First-principles data

With HSE06+D3(BJ), we obtain for an O vacancy near the interface of amorphous Al$_2$O$_3$ on monolayer MoS$_2$ (d = 4.8 Å from interface 2 into a-Al$_2$O$_3$, local coordination 3 × Al) (remark: one site in one model; one charge is only metastable; this method missed its lab check; includes rebonding) an optical charge transition level from 0 to +1 with respect to the VBM of single-layer MoS$_2$, positive upward of 1.28 eV, a lattice relaxation energy following the vertical 0 → +1 transition of 1.82 eV and a mass-weighted atomic displacement on charge capture or emission, ΔQ (+1/0) of 4.5 amu^½ Å.
Calculations on a Mo vacancy near the amorphous HfO$_2$/monolayer MoS$_2$ interface (3.0 Å into the 2D MoS$_2$ monolayer from interface 1, 6 S nearest neighbours) with HSE06+D3(BJ) (remark: one site in one model; includes a wider rearrangement of the stack; the carrier is trapped on other atoms nearby; not converged with the cell's size; this method missed its lab check) yield an optical charge transition level from +4 to +3 with respect to the VBM of single-layer MoS$_2$, positive upward of 0.32 eV, a lattice relaxation energy following the vertical +4 → +3 transition of 0.15 eV, an optical charge transition level from +3 to +4 with respect to the VBM of single-layer MoS$_2$, positive upward of -0.13 eV, a lattice relaxation energy following the vertical +3 → +4 transition of 0.29 eV and a mass-weighted atomic displacement on charge capture or emission, ΔQ (+4/+3) of 3.1 amu^½ Å.